Calculated properties

[DFT-HSE06] Mg3Cr2N6 (space group P1): calculated bandgap energy = 1.53 eV
[DD-RSH-CAM with spin-orbit coupling] NaLuMgSe3 (space group No. 160): calculated bandgap energy = 3.49 eV
[r2SCANh] Cu6B24S13 (space group No. 196): calculated bandgap energy = 2.43 eV
[DFT-HSE06] K4ZnAs2 (space group No. 166): calculated bandgap energy = 1.43 eV
[r2SCAN+rVV10] TlCuBr2 (space group No. 122): calculated bandgap energy = 1.35 eV
[DFT-HSE06] AcTeF (space group No. 129): calculated bandgap energy = 1.85 eV
[DD-RSH-CAM with spin-orbit coupling] potassium hexabromoselenate (K2SeBr6) (space group No. 225): calculated bandgap energy = 2.92 eV
[DFT-HSE06] Mg2Hf5O12 (space group P-1): calculated bandgap energy = 6.33 eV
[DFT-HSE06] gallium vanadate (GaVO4) (space group No. 74): calculated bandgap energy = 2.95 eV
[PBE0] BaHfWO6 (space group No. 149): calculated bandgap energy = 5.68 eV
[DFT-HSE06] KBi2CdO6 (space group No. 2): calculated bandgap energy = 1.66 eV
[DFT-r2SCAN] YWO4Cl (space group No. 12): calculated bandgap energy = 3.66 eV